Computed values

[r2SCAN] FeRhAu2 [#99]: volume per atom = 15.5 Å³ per atom
[HSE06] RbScPb [#129]: computed smallest direct gap = 1.14 eV, computed Eg^SOC = 0.98 eV, computed min. direct gap (incl. SOC) = 0.98 eV
[r2SCAN] Mg2ScTaN4 [#10]: average Bader charge of Mg = 1.72 e, average Bader charge of Sc = 1.89 e, average Bader charge of Ta = 2.58 e, average Bader charge of N = -1.98 e
[r2SCAN] Ca2RuOsO6 [#11]: volume per atom = 11.5 Å³ per atom
[r2SCAN] Sc2ZrS3 [#194]: mean atoms-in-molecules (AIM) basin volume for Sc = 10.6 Å^3, mean atoms-in-molecules (AIM) basin volume for Zr = 15.7 Å^3, mean atoms-in-molecules (AIM) basin volume for S = 23.2 Å^3
[r2SCAN] Ca2NiH4 [#15]: E_form = -0.57 eV/atom
[r2SCAN] Mn3Sn2Ge [P6/mmm]: logarithmic derivative of the magnetic moment with respect to volume = 0.93, modulus of hydrostatic compression = 96.3 GPa
[r2SCAN] MoBe12 [#139]: electron population outside the atomic regions per formula unit = 12.45
[r2SCAN+rVV10] CsPaPt2Sb2 [#164]: mean atoms-in-molecules (AIM) basin volume for Cs = 39.0 Å^3, mean atoms-in-molecules (AIM) basin volume for Pa = 19.9 Å^3, mean atoms-in-molecules (AIM) basin volume for Pt = 26.4 Å^3, mean atoms-in-molecules (AIM) basin volume for Sb = 30.1 Å^3
[r2SCAN+U+rVV10] RbMnPdCl6 [#8]: energy separation to the next valence band of the same spin = 0.01 eV
[r2SCAN] BiSc6S4 [#63]: unscreened intraband plasma energy = 2.50 eV, smallest eigenvalue of the unscreened plasma frequency tensor = 1.91 eV, lowest bulk plasmon energy = 18.42 eV, −ε′/ε″ (633 nm) = 0.80, solar energy absorption of an opaque layer = 43 %, visible transmittance T_vis at a film thickness of 10 nm = 50 %
[r2SCAN+rVV10] FrAlPo2 [#15]: volume per atom = 43.2 Å³ per atom
[r2SCAN] Gd3CoAl3Ge2 [P-62m]: volume per atom = 19.6 Å³ per atom
[r2SCAN] CuZn4 [#87]: interband contribution to ε2 at 3 eV = 7.2, interband contribution to ε2 at 5 eV = 4.5
[r2SCAN] CoPd4Cu [#123]: electric field gradient Vzz at Co = -5.00 ×10²¹ V/m², cobalt electric field gradient (EFG) asymmetry parameter = 0.00, magnitude of the Co quadrupole coupling constant = 50.8 MHz, highest Co NQR frequency = 10.9 MHz, electric field gradient Vzz at Cu = -0.90 ×10²¹ V/m², copper electric field gradient (EFG) asymmetry parameter = 0.00
[r2SCAN+U+rVV10] Rb2InTiBr6 [#14]: electric field gradient Vzz at Rb = -1.64 ×10²¹ V/m², rubidium electric field gradient (EFG) asymmetry parameter = 0.03, magnitude of the Rb quadrupole coupling constant = 5.30 MHz, highest Rb NQR frequency = 2.65 MHz, electric field gradient Vzz at In = 0.86 ×10²¹ V/m², indium electric field gradient (EFG) asymmetry parameter = 0.18